According to r²SCAN+SOC, the (100) surface of Sr2MgZnBi4 (space group I-4m2) (4.5 Å film) (remark: doubtful: it includes the strain energy of another functional's geometry) has a surface energy of 0.43 J/m^2. At the r2SCAN level, orthorhombic Au4Cr3Pt (space group Cmmm, #65) (remark: not the ground state) shows a Poisson's ratio (Hill) of 0.377, a longitudinal acoustic velocity (polycrystalline average) of 3.616 km/s, an isotropic aggregate VS of 1.609 km/s and a Debye temperature (elastic) of 211.8 K. At the BLYP level, a strontium-on-calcium substitution (Sr(Ca)) in cubic perovskite CaH3Rb (1 in 8) shows a substitution energy E_sub of 0.34 eV. According to rVV10, Sb substituting for Se in P2Se (space group P21/m) (1 in 8) (remark: doubtful) has a total magnetic moment per cell of 0.410 Bohr magnetons and a maximum local spin moment of 0.079 Bohr magnetons. According to WC, rhombohedral Au9Bi2In3Sb (space group R3, #146) (remark: doubtful: it includes the strain energy of another functional's geometry) has a mixing energy relative to Au3InBi and Au3InSb in the P3m1 structure of -0.842 meV/atom. According to PET-OMat-S (machine-learned potential), a neutral missing tungsten atom (Va(W)) in orthorhombic S3SeVW (space group Imm2, #44) (24-atom cell, from the pure elements) (remark: doubtful: it includes the strain energy of another functional's geometry) has an energy of formation of 6.24 eV. According to HSE06, orthorhombic OS2Sb2 (space group Cmc2_1, #36) has a computed band-gap energy of 1.01 eV. According to PBEsol, a neutral missing zinc atom (v(Zn)) in cubic BaCaMgZn (space group F-43m, #216) (32-atom cell) has a DOS near EF (about ±0.4 eV) of 0.848 states/eV per atom. At the PET-OMAD-S (machine-learned potential) level, K2PtTeSe (space group C2/m) shows a cell volume per atom of 29.2 Å³/atom. At the PBEsol level, Cd substituting for Co (site 1 of 2) in FeCo2NiSe6 (space group R3) (1 in 6) shows a DOS near EF (about ±0.4 eV) of 0.717 states/eV per atom, a spin polarization near the Fermi level of -12.51 %, a total magnetic moment per cell of 4.985 Bohr magnetons and a maximum local spin moment of 1.569 Bohr magnetons. According to HISS, the (11-20) surface of SrSn2Te3 (space group P-3m1) (4.5 Å film) (remark: doubtful: it includes the strain energy of another functional's geometry) has a surface energy of 0.21 J/m^2. According to PBEsol, trigonal Br6LiRb2Rh (space group P-3m1, #164) has a formation energy per atom of -1.35 eV/atom. According to r2SCAN, orthorhombic Ba2GaSe(1 0 0) (space group Cmcm, #63) (9.4 Å film) has a computed band-gap energy of 0.00 eV. At the PET-OMat-S+D3(BJ) (machine-learned potential) level, a neutral N vacancy (site 3 of 4) in KCN4HO5 (space group Cc) (24-atom cell, from the pure elements) shows an energy of formation of 2.08 eV. According to PET-OMat-S (machine-learned potential), tetragonal Ba2GaIrN (space group P4/mmm, #123) has a formation energy per atom of -0.44 eV/atom. According to HSEsol, a nitrogen-on-carbon substitution (N(C)) (site 4 of 8) in trigonal C8Nb3Si5 (space group P3m1, #156) (4.17% N) (remark: doubtful: the cell isn't fully relaxed) has a DOS near EF (about ±0.4 eV) of 0.275 states/eV per atom.